First-principles data

Task: estimate the PBE result for Co1 Ni3 Si4 in Pmc2₁ (+1.6% equibiaxial strain in (001)).
Answer: length of lattice vector a 3.289 Å, unit-cell edge length b 11.64 Å, c lattice constant 5.136 Å, mass per unit volume 5.865 g/cm³, mean distance to the closest neighbouring atom 2.289 Å and shortest Si nearest-neighbour distance 2.265 Å

Task: estimate the PBEsol result for WMoAl10 in P312 (-1% biaxial strain in the (0001) plane).
Answer: length of lattice vector a 4.833 Å, c lattice constant 8.875 Å, mass per unit volume 5.083 g/cm³, mean distance to the closest neighbouring atom 2.737 Å, shortest W nearest-neighbour distance 2.739 Å and first-shell W bond distance (max.) 2.790 Å